Computed values

| compound | space group | case | method | remark | result |
|---|---|---|---|---|---|
| cubic MgO | Fm-3m, No. 225 | complex formed by Mg-site Al and O-site N, charge +1, spin 1/2, about C2v symmetry, nucleus: N with 1 Al at 1.98 Å and 5 Mg at 2.15 to 2.24 Å, part of the defect and with the most spin | HSE06 | - | a_iso(¹⁴N) 13.8 MHz; ¹⁴N anisotropic hyperfine constant b (A∥ = a + 2b) 35.9 MHz; CQ(¹⁴N) 6.51 MHz; nuclear quadrupole coupling asymmetry η 0.18; ∫(ρ↑ − ρ↓) dV over the atom's Voronoi cell 0.780 electrons; s-projected spin magnetization within the atom's PAW sphere 0.015 electrons |
| BPSG dielectric containing three boron and two phosphorus atoms per 14 silicon atoms (represented by Si28B6P4O75) | - | reaction P=O + HCl → P(Cl)-OH of one molecule with one P=O bond, at the bond with the lowest transition state found | r2SCAN on r2SCAN+rVV10 geometries | barely checked against measurements; the glass is a bond-switching model; probably about 0.2 eV too low, to judge by coupled cluster on molecules; the molecule may have easier ways to react | activation energy relative to the molecule's lowest-energy state next to the bond 1.03 eV |
| reaction Rh(hfac)(CO)2* + O* → Rh(CF3C(O)CC(CF3)O)(CO)2* + OH* on Rh(211) precovered with 5.6 O per nm² | - | 1.78 nm² cell, hfac: hexafluoroacetylacetonate | harmonic transition-state theory on RPBE//rev-vdW-DF2 | the layer rearranges into a higher form than its reference, and a lower one may exist; may be too fast, as any rise to the separated fragments isn't counted | log10(kf/s⁻¹) at 200 °C, per site at unit coverages -15.0; log10(kf/s⁻¹) at 300 °C, per site at unit coverages -10.0; log10(kf/s⁻¹) at 400 °C, per site at unit coverages -6.6 |
| Ge dangling bond (backed by two Si and one Ge) with N in place of the Ge near the interface of SiO2 on relaxed Si0.5Ge0.5(001) | - | 0.5 Å into the Si0.5Ge0.5 from interface 2 | HSE06 | one site in one model | total spin magnetization in charge state 0 0.00 Bohr magnetons; nearest-neighbor distance of the N atom, to Si, charge state 0 1.741 Å; IAO charge of the N atom, charge state 0 -0.97 e |